Simulation summary

ZrSn3SSe7 [P1], neutral antisite Se on the Sn sublattice (site 1 of 3), 24 atoms/cell / evGW0@r²SCAN (remark: doubtful) / computed widest gap near the Fermi level 0.424 eV / computed gap between filled and empty levels 0.424 eV
ecandrewsite (ZnTiO3), vanadium-for-Zn substitution, with 12.5% vanadium / HSE06 / lattice constant a 5.070 Å / lattice constant c 13.93 Å / mean distance from the doped site to its 6 nearest neighbours 2.119 Å / change in volume per atom 0.211 %